DFT results

With RPBE, we obtain for diffusion of the Ta vacancy along the Σ13 (31-40) twin boundary in WC-type TaN (remark: not checked against measurements) a segregation energy referenced to the identical defect in bulk TaN (negative values favor segregation) of -0.91 eV.